Computed values

compound	space group	case	theory	remark	result
Hf3Au5	P4/mmm, #123	-	DFT-r2SCAN	-	lattice parameter a 3.523 Å; c-axis length 12.01 Å
Be12Au	I4/mmm	-	DFT-HSE06	-	DOS near EF (about ±0.4 eV) 0.197 states/eV per atom
Sc3IrO	Cmcm	S substituting for O, 1 in 6	DFT-r2SCAN	-	energy of substitution 3.14 eV
Cu3Sn	P63/mmc, #194	-	DFT-HSE06	-	DOS near EF (about ±0.4 eV) 0.217 states/eV per atom
NbV6Mo2	-	(001) film, about 9 Å thick (on the ordered crystal's own axes), with Ti for the outermost V	DFT-HSE06	-	DOS near EF (about ±0.2 eV) 0.863 states/eV per atom
SnGeC4Si2	I-4	-	RPA@r2SCAN	-	energy of mixing ΔE_mix (reference states: SnGe5Si2 and SnC5Si2, both in space group I-4) -274.5 meV per atom
Y2Au2Pb	-	(100) surface slab, ~8 Å thick	DFT-PBEsol	doubtful	DOS near EF (about ±0.2 eV) 0.652 states/eV per atom
La2PtAuZn4	Amm2, #38	neutral Pt antisite on the La site (next to 3 Au and 10 Zn), 32-atom host supercell, chemical potentials taken from the elemental phases	DFT-r2SCAN	-	E_form 1.83 eV
W4B3	-	(010) film, about 8 Å thick, with Mo for the outermost W	DFT-r2SCAN	-	DOS near EF (about ±0.2 eV) 0.569 states/eV per atom
La2Pt4Ga3Si	C222, #21	neutral missing Ga atom (5-fold site), 30-atom supercell	DFT-PBEsol	-	DOS near EF (about ±0.4 eV) 0.532 states/eV per atom
Ba2S	P4/nmm, #129	neutral missing Ba atom (5-fold site), 24-atom host supercell, S-rich regime	DFT-PBEsol	-	E_form 0.24 eV
Cu3In	Immm	-	PET-OMat-S (machine-learned potential)	-	mean atomic volume 14.2 A^3/atom